Computed values

1. LiRuGa2 in Fm-3m: GGA-PBE bulk modulus B0 116 GPa
2. TiTa7 in P2/m, no. 10: EAM (force field) bulk modulus B0 177 GPa